AuSb2 (C2/c) / r2SCAN / ΔHf -0.04 eV atom⁻¹ [expt.: AuSb2 (Pa-3): formation enthalpy -19.5 kJ/mol (298 K)]
Y8Si7O25(NO3) (Cm) / r2SCAN0 / ΔHf -3.30 eV atom⁻¹
NaMgGa4 (Immm) / r2SCAN / ΔHf -0.16 eV atom⁻¹
ScO (Fm-3m) / r2SCAN / ΔHf -3.12 eV atom⁻¹
Pd2ZrIn (Fm-3m) / r2SCAN / ΔHf -0.75 eV atom⁻¹
Nd4Ti3SnO14 (R-3m) / r2SCAN / ΔHf -3.36 eV atom⁻¹
Rb5YO4 (Pmmn) / r2SCAN / ΔHf -1.81 eV atom⁻¹
Fe2Co13 (P-1) / r2SCAN / ΔHf 0.00 eV atom⁻¹
CuC4NH3I (P-1) / r2SCAN / ΔHf -0.04 eV atom⁻¹
LaNiBi2 (P4/nmm) / r2SCAN / ΔHf -0.62 eV atom⁻¹
TaRuP (Pnma) / r2SCAN+rVV10 / ΔHf -0.86 eV atom⁻¹
Sc32MgSb31 (Im-3m) / r2SCAN / ΔHf -0.69 eV atom⁻¹
Pd3InSb2 (Cmcm) / r2SCAN / ΔHf -0.49 eV atom⁻¹
C40 CrSi2 (P6222) / r2SCAN / ΔHf -0.25 eV atom⁻¹ [expt.: formation enthalpy -83.7 kJ/mol (298 K, Knudsen effusion mass spectrometry)]
Y2O3 (R-3c) / r2SCAN / ΔHf -3.82 eV atom⁻¹ [expt.: Y2O3 (Ia-3): formation enthalpy -1908.5 kJ/mol, or -3.9561 eV/atom]
Hf36SnSi17C18 (P-6m2) / PBEsol / ΔHf -0.85 eV atom⁻¹
CaPtF6 (R-3) / r2SCAN0 / ΔHf -2.68 eV atom⁻¹
Hg3Cd8GeS12 (P1) / HSEsol / ΔHf -0.55 eV atom⁻¹
Sc36In18CN18 (P3m1), spin polarisation off / r2SCAN / ΔHf -1.22 eV atom⁻¹
FeTaO4 (I41md) / r2SCAN / ΔHf -2.49 eV atom⁻¹
CaCu3O4 (Pm-3n) / r2SCAN+U / ΔHf -1.45 eV atom⁻¹
NdIr3B2 (P6/mmm) / r2SCAN / ΔHf -0.71 eV atom⁻¹
ZrZn3 (P63/mmc) / r2SCAN / ΔHf -0.32 eV atom⁻¹
Zr3Ni4Ge4 (Immm) / r2SCAN / ΔHf -0.76 eV atom⁻¹
Hf3Nb2As3 (P63/mcm) / r2SCAN / ΔHf -0.80 eV atom⁻¹
Pb4Zr3TiO12 (Pm) / r2SCAN / ΔHf -2.66 eV atom⁻¹
BaCaTi2O6 (P4/mmm) / HSE06 / ΔHf -3.21 eV atom⁻¹
LaScPt2Ge2 (P-3m1) / r2SCAN / ΔHf -1.20 eV atom⁻¹
Tb2PbTe (R-3m) / r2SCAN / ΔHf -1.21 eV atom⁻¹
TaNb6Al (Cmmm) / r2SCAN / ΔHf -0.09 eV atom⁻¹
Mo3B2 (P4/mbm) / r2SCAN / ΔHf -0.40 eV atom⁻¹
AsS2 (C2) / r2SCAN / ΔHf -0.12 eV atom⁻¹